Calculated properties

non-crystalline In–Ga–Zn oxide with [In]:[Ga]:[Zn] = 4:1:1, O atom (bonded to 2 In and 1 Ga; 3.01 Å from the defect) at an O vacancy holding one H (charge +1; as H on metal; the missing O was bonded to 3 In and 1 Zn; nearest metals In at 2.2 Å, In at 2.3 Å, Zn at 2.5 Å, In at 2.6 Å and Ga at 3.3 Å); DFT (r2SCAN) (remark: such values missed their lab check; a learned potential made the glass); ¹⁷O quadrupolar coupling constant C_Q 4.90 MHz; quadrupolar asymmetry parameter η_Q 0.26
gaseous VO(OEt)3, name: triethoxooxovanadium; ωB97M-V without VV10//ωB97X-D3(BJ); molecular dipole moment 1.03 D
a-SiOCN (11 at.% H, Si40O40N18C10H14 supercell), reaction Si-C + HBr → Si-Br + H-C of one molecule with one Si-C bond, one representative 1.86 Å bond forming angles of 109°, 110° and 112° at C, with 2 O, 1 N and 1 C substituents on the attacked Si and 2 H and 2 Si on the leaving C; PBE0-D3(BJ) on r2SCAN+rVV10 geometries (remark: barely checked against measurements; the glass is a bond-switching model; probably about 0.2 eV too low, to judge by coupled cluster on molecules; the highest of 2 saddles; a higher saddle may lie on the way); TS energy (relative to the isolated molecule and bare glass) 1.46 eV; E_a (from the molecule's lowest state next to the bond) 2.10 eV
Be and Sn co-doped wurtzite AlN (12.5% and 12.5% of cation sites, respectively), fully relaxed, one Al36Be6Sn6N48 SQS, uniform switching through the layered hexagonal (P6_3/mmc) structure; DFT (LDA) (remark: not checked against measurements); barrier height for polarization switching 250.6 meV per formula unit; total energy change on polarization reversal with the dopant configuration frozen -2.4 meV per formula unit; half of the polarisation reversal 2P_s along the c-axis 134.7 μC cm⁻²